{"formula": "WFeIr2", "sg": "P4/mmm", "xc": "PBEsol", "B0 [GPa]": 361}
{"formula": "Pt₂Ag", "sg": "I4/mmm", "xc": "EAM (force field)", "B0 [GPa]": 181}
{"formula": "LiAgGa₂Sn₂Se₈", "sg": "Imm2", "xc": "PET-OMAD-S (machine-learned potential)", "B0 [GPa]": 54}
{"formula": "Sc₂Rh₄CdAl", "sg": "P4/mmm", "case": "in the unit cell of Sc₂Rh₄TlAl", "xc": "MACE-MPA-0 (machine-learned potential)", "B0 [GPa]": 140}
{"formula": "LaVSe₄", "sg": "I4₁/a", "xc": "r2SCAN", "B0 [GPa]": 55}
{"formula": "ScPd₂Ga₄", "sg": "R3̄m", "xc": "r2SCAN", "B0 [GPa]": 113}
{"formula": "In₇NP₆", "sg": "I4̄m2", "xc": "PET-MAD-S 1.6+D3(BJ) (machine-learned potential)", "B0 [GPa]": 75}
{"formula": "Cd2GaBiO6", "sg": "R3", "xc": "r2SCAN", "B0 [GPa]": 154}
{"formula": "Sr₂SiO₄ (distrontium silicate)", "sg": "I4/mmm", "xc": "rigid-ion Morse (force field)", "B0 [GPa]": 132}
{"formula": "Hf₄CdC₂As", "sg": "P6̄m2", "xc": "MACE-MPA-0 (machine-learned potential)", "B0 [GPa]": 128}
{"formula": "CrFe₂Ru", "sg": "I4/mmm", "xc": "MACE-MPA-0 (machine-learned potential)", "B0 [GPa]": 146}
{"formula": "YNiPb", "sg": "P6₃/mmc", "xc": "SevenNet-0 (machine-learned potential)", "B0 [GPa]": 76}